Computed values

Ti(NH)Br2 adsorbed on N/Ti-terminated TiN(100) by rev-vdW-DF2 => intra-adsorbate N–H bond length 1.02 Å
Hf(NH)Cl3 adsorbate on the Hf/N-terminated HfN(100) facet by rev-vdW-DF2 => intra-adsorbate N–H bond length 1.02 Å
Mo(HI)(NH)I3 adsorbed on Mo/N-terminated β-Mo2N(001) by rev-vdW-DF2 (remark: the program warned about an electronic state; some starts fell apart, so it may be short-lived) => intra-adsorbate N–H bond length 1.03 Å
CH2NH(ads) on Si-terminated TiSi2(111), C54 phase by rev-vdW-DF2 => intra-adsorbate N–H bond length 1.02 Å